Simulation summary

Compound; Symmetry; Theory; Result; experiment
Rb3TiCl4F2; I4/mmm; r2SCAN+U+rVV10; "electron effective mass for density of states calculations 9.7 mₑ; effective conduction band density of states (300 K) 7.6e+20 cm^-3; energy offset of the next same-spin conduction band 0.00 eV; hole density-of-states effective mass 18 mₑ; valence-band effective DOS at 300 K 1.9e+21 cm^-3; E(VB) − E(VB−1) in the spin channel of the valence-band maximum 2.11 eV"; -
chenite Pb4Cu(SO4)2(OH)6; -; r²SCAN; saturation magnetisation μ_0M_s 0.035 T; -
CuAlS2; P-4m2, no. 115; r²SCAN; "ab-plane effective electron mass 0.25 mₑ; electron effective mass along [001] 0.35 mₑ"; CuAlS2 (I-42d): electron mass 0.12 m_e (single crystal, exciton reflectivity analysis)
FeRh4Pt; P4/mmm, no. 123; r²SCAN; "plasma frequency 4.82 eV; root mean square (RMS) electron velocity on the Fermi surface 3.40 ×10⁵ m/s; resistivity–mean free path product (ρλ) 7.85 ×10⁻¹⁶ Ω m²; minimum plasma frequency 3.56 eV; maximum Drude plasma frequency 5.34 eV; resistivity–mean free path product along the best axis 6.59 ×10⁻¹⁶ Ω m²"; -
BiCrSnO6; P42nm, no. 102; r2SCAN+U; magnetization M 0.00 μB per atom; -
LaNi2Pt; R-3m; r²SCAN; "mean atoms-in-molecules (AIM) charge on La 1.39 e; mean atoms-in-molecules (AIM) charge on Ni -0.23 e; mean atoms-in-molecules (AIM) charge on Pt -0.94 e"; -
CsYbInTe3; Cmcm, no. 63; r2SCAN+rVV10; "5p orbital population per Cs atom (occupied states) 6.0; barycentre of the filled part of the Cs 5p band referenced to the Fermi energy -9.91 eV; 5d orbital population per Yb atom (occupied states) 1.6; 4f orbital population per Yb atom (occupied states) 13.8; barycentre of the filled part of the Yb 4f band referenced to the Fermi energy -0.30 eV; 5s orbital population per In atom (occupied states) 1.1"; -
La3Ni4Sn4; Immm, no. 71; r²SCAN; "interband ε2 at 3 eV 9.6; interband ε2 at 5 eV 8.5"; -